Ti6Rh7Al16 in Fm-3m, neutral Ti vacancy, 29-atom cell, from the pure elements by DFT (LDA) (remark: doubtful: it includes the strain energy of another functional's geometry) → E$_{f}$ 2.6 eV
tetragonal Ga$_{2}$Y$_{2}$Mg in P4/mbm, tetragonal, (100) facet, t$_{film}$ = 11.0 Å by DFT (LDA) → workfunction 3.4 eV